compound; symmetry; case; theory; on-site force constant along the stiffest axis (all other atoms fixed) [eV/Å²]; middle eigenvalue of the on-site force-constant matrix with all other atoms held fixed [eV/Å²]; lowest eigenvalue of the single-atom Hessian (all other atoms frozen) [eV/Å²]
4H-SiC; P63mc; interstitial N, 4H polytype, charge 0, Cs symmetry, atom: the defect's N, with 1 C and 2 Si as neighbours; r2SCAN meta-GGA; 50.8; 44.6; 5.52
diamond cubic elemental silicon; Fd3̄m, cubic; germanium–carbon defect pair (Ge_Si–Cᵢ), charge +1, Cs symmetry, atom: the defect's C, with 3 Si as neighbours; r2SCAN meta-GGA; 27.4; 25.4; 3.82
monoclinic hafnium(IV) oxide; -; nitrogen–silicon defect pair (N_O–Si_Hf), charge -1, at a 4-fold site of O, C1 symmetry, atom: the defect's Si, with 3 O and 1 N as neighbours; r2SCAN meta-GGA; 37.5; 36.5; 26.3